[r²SCAN] In4Mg4Sn (I4/mmm), neutral native Sn interstitial (Sn_i), simulation box of 27 atoms: DOS near EF (about ±0.4 eV) = 0.368 states/eV per atom
[HSE06] CN6Ti7 (C2/m), neutral vacancy on the N sublattice (VN) (site 1 of 3), simulation box of 42 atoms: DOS near EF (about ±0.4 eV) = 0.313 states/eV per atom
[r2SCAN+SOC] skutterudite Ge12LaPt4, neutral interstitial C atom (C_i), simulation box of 34 atoms: DOS near EF (about ±0.4 eV) = 0.363 states/eV per atom
[PBEsol] Hf2In2TiZr3 (Fmmm): DOS near EF (about ±0.4 eV) = 0.962 states/eV per atom, mixing enthalpy with respect to P4/mmm HfTi2In and P4/mmm HfZr2In = 12.99 meV atom⁻¹
[r²SCAN] Co6NbW (P-6m2), Pd substituting for Co (PdCo) (site 1 of 2), 1 of 18 replaced: DOS near EF (about ±0.4 eV) = 0.573 states/eV per atom, spin polarization around the Fermi energy = -17.15 %, largest local magnetic moment (spin contribution) = 0.801 μ_B
[PBEsol] Mo4TaW2 (I4mm), neutral Ta-on-W antisite (TaW) (8-fold site), simulation box of 35 atoms: DOS near EF (about ±0.4 eV) = 0.467 states/eV per atom
[HSE06] Mg2NiAg (P4/mmm): DOS near EF (about ±0.4 eV) = 0.328 states/eV per atom
[HSE06] BaPd2Ga (Pmmn), neutral Pd vacancy, 32-atom cell: DOS near EF (about ±0.4 eV) = 0.335 states/eV per atom
[MGGAC] P2Pt2SrY (P-3m1): DOS near EF (about ±0.4 eV) = 0.236 states/eV per atom
[PBEsol] Hf3Ti5Si8 (Pm), Al substituting for Si (site 7 of 8), 12.5% Al: DOS near EF (about ±0.4 eV) = 0.413 states/eV per atom
[AM05] C5Nb2Ta2Ti (C2/m): DOS near EF (about ±0.4 eV) = 0.323 states/eV per atom
[r²SCAN] SrCaRh2Ge2 (P4mm), Cd substituting for Ca, 1 in 4: DOS near EF (about ±0.4 eV) = 0.495 states/eV per atom
[HSE06] CrB-type scandium monosilicide, Na-for-Sc substitution, 1 in 14: DOS near EF (about ±0.4 eV) = 0.378 states/eV per atom
[PBEsol] As2Sc6SeTe3 (P-1), Cl substituting for Te (ClTe) (site 1 of 2), 1 of 9 replaced: DOS near EF (about ±0.4 eV) = 0.505 states/eV per atom
[PBEsol] LiLaSn2 (Cmcm), Lu substituting for La, 12.5% Lu: DOS near EF (about ±0.4 eV) = 0.307 states/eV per atom
[HSE06] Ir2PtRh (P4/mmm), neutral Pt-on-Ir antisite (PtIr), simulation box of 32 atoms: DOS near EF (about ±0.4 eV) = 1.001 states/eV per atom
[HSE06] Ti6AuAs2 (P31m), neutral As vacancy, 27-atom cell: DOS near EF (about ±0.4 eV) = 0.665 states/eV per atom
[HSE06] V9W (P21/m): DOS near EF (about ±0.4 eV) = 1.161 states/eV per atom
[HSE06] NiSbTm (F-43m), neutral Sb-on-Ni antisite (SbNi), simulation box of 24 atoms: DOS near EF (about ±0.4 eV) = 0.356 states/eV per atom, spin polarization around the Fermi energy = -11.53 %, largest local magnetic moment (spin contribution) = 2.002 μ_B
[PBEsol] LaIr4Se8 (R-3m): DOS near EF (about ±0.4 eV) = 0.417 states/eV per atom
[r²SCAN] RhSn2 (I4/mcm): DOS near EF (about ±0.4 eV) = 0.341 states/eV per atom
[PBEsol] GaIrV6 (Pm-3), Ge substituting for Ga (Ge_Ga), 1 of 4 replaced: DOS near EF (about ±0.4 eV) = 0.993 states/eV per atom
[HISS] Ge4La2MnZn3 (P-4m2), neutral interstitial H atom (H_i), simulation box of 30 atoms: DOS near EF (about ±0.4 eV) = 0.251 states/eV per atom, spin polarization around the Fermi energy = -29.75 %, total spin moment per cell = 11.68 μ_B, largest local magnetic moment (spin contribution) = 4.243 μ_B
[r2SCAN+D3(BJ)] TaWS3Se (Pm), Cl substituting for S (site 6 of 6), 1 in 12 (remark: doubtful: the cells may differ in a second way, such as a distortion that only some of them made, so their differences needn't come from the stated change): DOS near EF (about ±0.4 eV) = 0.329 states/eV per atom